DFT results

We ran r2SCAN+rVV10 with HSE06 band edges on a substitutional N impurity at the S site in herzenbergite (SnS) and found that its trap level E_t − E_v (0/1-) is 0.01 eV and its trap depth E_c − E_t (0/1-) is 1.17 eV.
When a random alloy of WₓCr₁₋ₓB (x = 0.75) [I4₁/amd] is calculated with r2SCAN meta-GGA, the average sphere-integrated spin moment magnitude per Cr atom is 1.34 μB.
When a monoclinic ordered CuAlTe₀.₅Se₁.₅(001) slab [C2] (Cu-terminated, with Te beneath and, on the other side, Se-terminated, with Al beneath) is calculated with r2SCAN meta-GGA, the avg. surface energy γ_s is 0.42 J/m^2 and the average tensile surface stress (τ_11 + τ_22)/2 is 0.3 N/m.
When a substitutional Co impurity at the Au site in triclinic AuSeO₃Cl [P1̄] (2i Wyckoff site with reduced coordinates (0.0, 0.58, 0.19)) is calculated with r2SCAN+rVV10 with HSE06 band edges, the PL FWHM (300 K, electron capture, initial charge +1) is 0.35 eV.
We ran r2SCAN meta-GGA on a cubic YbB₆(110) slab [Pm3̄m] (YbB₂-terminated, with 2 B beneath and, on the other side, terminated by 2 B, with 2 B beneath) and found that its avg. surface energy γ_s is 2.54 J/m^2 and its average tensile surface stress (τ_11 + τ_22)/2 is 1.1 N/m.
We ran r2SCAN+rVV10 with HSE06 band edges on a substitutional Te impurity at the As site in orthorhombic SiAs₂ (Wyckoff position 4h (0.1, 0.61, 0.5)) (remark: further charges may be stable) and found that its 0–0 transition energy for hole capture starting from charge state 0 is 1.02 eV, its d_FC (hole capture, initial charge state 0) is 0.30 eV, its mean energy of the phonons coupled to hole capture by a centre of charge 0 is 21 meV, its Huang–Rhys factor (lower bound) for hole capture in the 0 charge state is 14.1, its classical barrier ΔE_b for non-radiative hole capture in the 0 charge state is 0.44 eV and its PL peak position for radiative hole capture by the 0 charge state is 0.72 eV.
When an Al–Li defect pair (Al(Zn)–Li(Zn)) in zinc-blende ZnSe is calculated with HSE06 hybrid DFT, the E_b for E_F at the VBM (isolated defects minus complex) is 0.42 eV, the E_b for E_F at midgap (isolated defects minus complex) is 0.42 eV, the E_b for E_F at the CBM (isolated defects minus complex) is 0.42 eV and the E_b for neutral pair from neutral constituents (isolated defects minus complex) is 2.84 eV.
We ran r2SCAN meta-GGA on the (100) surface of Er2RuIn [P4/mmm] (ending in half a plane of Er over RuIn) and found that its Δz of surface Er (positive away from the slab center) is -0.17 Å.
When a substitutional Sb impurity at the Sn site in wurtzite-stannite SnCdCu₂S₄ (at the defect's most favorable μ limit) is calculated with r2SCAN with HSE06 band edges, the formation energy E_f of the defect with charge +1 for a Fermi level at the top of the valence band is 0.31 eV, the formation energy E_f of the defect with charge 0 for a Fermi level at the top of the valence band is 0.99 eV and the formation energy E_f of the defect with charge -1 for a Fermi level at the top of the valence band is 1.74 eV.
We ran r2SCAN+U on a random alloy of In₂V₀.₁₂₅Ti₀.₈₇₅O₅ [Pnma] and found that its average volume per atom is 11.9 Å3/atom.
When BaMo2(PO4)3 [R-3c] is calculated with r2SCAN meta-GGA, the μ_0M_s is 0.23 T and the DOS spin polarization at E_F is 100 %.
We ran r2SCAN meta-GGA on a random alloy of BeTe₁₋ₓSeₓ (x = 0.508) [F4̄3m] and found that its average volume per atom is 19.8 Å3/atom.